r2SCAN meta-GGA gives Cu2NiTi3S8 in R-3m a modulus of the nickel nuclear quadrupole coupling e²Qq/h of 2.62 MHz, a highest zero-field quadrupole resonance frequency of the Ni nuclei of 1.31 MHz, a V_zz(Ti) of 1.78 ×10²¹ V/m², an asymmetry parameter of the electric field gradient at Ti of 0.56, a modulus of the titanium nuclear quadrupole coupling e²Qq/h of 10.6 MHz and a highest zero-field quadrupole resonance frequency of the Ti nuclei of 2.20 MHz.

r2SCAN meta-GGA predicts that Ti2CrNiIr2Al2 in P-4m2 has a modulus of the chromium nuclear quadrupole coupling e²Qq/h of 1.55 MHz, a highest zero-field quadrupole resonance frequency of the Cr nuclei of 0.775 MHz, a V_zz(Ni) of -0.15 ×10²¹ V/m², an asymmetry parameter of the electric field gradient at Ni of 0.00, a modulus of the nickel nuclear quadrupole coupling e²Qq/h of 0.583 MHz and a highest zero-field quadrupole resonance frequency of the Ni nuclei of 0.292 MHz.

r2SCAN meta-GGA predicts that BiTiS2 in R-3m has a modulus of the titanium nuclear quadrupole coupling e²Qq/h of 16.9 MHz, a highest zero-field quadrupole resonance frequency of the Ti nuclei of 3.61 MHz, a V_zz(S) of 4.73 ×10²¹ V/m², an asymmetry parameter of the electric field gradient at S of 0.00, a modulus of the sulfur nuclear quadrupole coupling e²Qq/h of 7.94 MHz and a highest zero-field quadrupole resonance frequency of the S nuclei of 3.97 MHz.

r2SCAN meta-GGA gives α-BaZr(PO4)2 a modulus of the zirconium nuclear quadrupole coupling e²Qq/h of 30.3 MHz, a highest zero-field quadrupole resonance frequency of the Zr nuclei of 8.87 MHz, a V_zz(P) of -2.90 ×10²¹ V/m² and an asymmetry parameter of the electric field gradient at P of 0.02.

r2SCAN meta-GGA predicts that ZrTaIr2 in Amm2 has a modulus of the tantalum nuclear quadrupole coupling e²Qq/h of 283 MHz and a highest zero-field quadrupole resonance frequency of the Ta nuclei of 60.7 MHz.

r2SCAN meta-GGA gives apatite-type Sr5V3O12Br a modulus of the bromine nuclear quadrupole coupling e²Qq/h of 19.3 MHz and a highest zero-field quadrupole resonance frequency of the Br nuclei of 9.64 MHz.

r2SCAN meta-GGA gives V2RuRh in C2/m a modulus of the ruthenium nuclear quadrupole coupling e²Qq/h of 19.0 MHz, a highest zero-field quadrupole resonance frequency of the Ru nuclei of 5.67 MHz, a V_zz(Rh) of 1.47 ×10²¹ V/m² and an asymmetry parameter of the electric field gradient at Rh of 0.62.

r2SCAN meta-GGA gives CaRh5As2 in Immm a modulus of the arsenic nuclear quadrupole coupling e²Qq/h of 76.5 MHz and a highest zero-field quadrupole resonance frequency of the As nuclei of 39.0 MHz.

r2SCAN meta-GGA gives VMnP in Pnma a modulus of the manganese nuclear quadrupole coupling e²Qq/h of 14.5 MHz, a highest zero-field quadrupole resonance frequency of the Mn nuclei of 3.94 MHz, a V_zz(P) of 1.74 ×10²¹ V/m² and an asymmetry parameter of the electric field gradient at P of 0.08.

r2SCAN meta-GGA predicts that BaPdInSn2 in I4mm has a modulus of the palladium nuclear quadrupole coupling e²Qq/h of 16.5 MHz, a highest zero-field quadrupole resonance frequency of the Pd nuclei of 4.96 MHz, a V_zz(In) of -8.56 ×10²¹ V/m², an asymmetry parameter of the electric field gradient at In of 0.00, a modulus of the indium nuclear quadrupole coupling e²Qq/h of 160 MHz and a highest zero-field quadrupole resonance frequency of the In nuclei of 26.6 MHz.

r2SCAN meta-GGA predicts that Y5Zn2Bi in I4/mcm has a modulus of the bismuth nuclear quadrupole coupling e²Qq/h of 172 MHz and a highest zero-field quadrupole resonance frequency of the Bi nuclei of 28.7 MHz.

r2SCAN+U gives AlVO3 in P-1 a modulus of the vanadium nuclear quadrupole coupling e²Qq/h of 9.10 MHz and a highest zero-field quadrupole resonance frequency of the V nuclei of 1.87 MHz.

r2SCAN+rVV10 gives Rb2MgPo2 in Ibam a modulus of the magnesium nuclear quadrupole coupling e²Qq/h of 1.36 MHz, a highest zero-field quadrupole resonance frequency of the Mg nuclei of 0.398 MHz, a V_zz(Po) of -23.7 ×10²¹ V/m² and an asymmetry parameter of the electric field gradient at Po of 0.33.

r2SCAN meta-GGA predicts that SrLa2Pd4As4 in Pmmm has a modulus of the lanthanum nuclear quadrupole coupling e²Qq/h of 11.3 MHz and a highest zero-field quadrupole resonance frequency of the La nuclei of 2.41 MHz.

r2SCAN meta-GGA predicts that GdScO3 in P6_3/mmc has a modulus of the scandium nuclear quadrupole coupling e²Qq/h of 36.1 MHz and a highest zero-field quadrupole resonance frequency of the Sc nuclei of 7.73 MHz.

r2SCAN meta-GGA predicts that Sc2Rh3Al in P4/mmm has a modulus of the aluminum nuclear quadrupole coupling e²Qq/h of 3.23 MHz and a highest zero-field quadrupole resonance frequency of the Al nuclei of 0.969 MHz.